With AM05, we obtain for rhombohedral silver cobalt oxide AgCo7O8 [No. 166] (remark: doubtful: it includes the strain energy of another functional's geometry) a formation energy of -0.55 eV/atom. With DFT (PBE), we obtain for hexagonal platinum nickel germanide PtNiGe [No. 194] (remark: doubtful: it includes the strain energy of another functional's geometry) a formation energy of -0.21 eV/atom. Calculations on monoclinic nickel palladium silicide NiPdSi2 [No. 4] with DFT (PBE) (remark: doubtful: it includes the strain energy of another functional's geometry) yield a formation energy of -0.32 eV/atom. Calculations on trigonal K3Bi2PS6 [No. 164] with DFT-LDA (remark: doubtful: it includes the strain energy of another functional's geometry) yield a formation energy of -0.74 eV/atom.